{"compound": "tetragonal TaPd2Ni", "space_group": "P4/mmm, tetragonal", "system": "-3.6% biaxial strain in (001), no Poisson relaxation", "method": "EAM (force field)", "remark": "doubtful: it relaxed to a cell whose proportions differ from the given one's by over 8%", "energy relative to the unstrained cell [meV/atom]": 68.68, "mean in-plane stress, positive in tension [GPa]": -22.76}
{"compound": "tetragonal Ag2ScInS4", "space_group": "I-4, tetragonal", "system": "[001]–[100] shear strain: +3.6%", "method": "r²SCAN", "energy relative to the unstrained cell [meV/atom]": 1.571, "shear stress [GPa]": 0.577}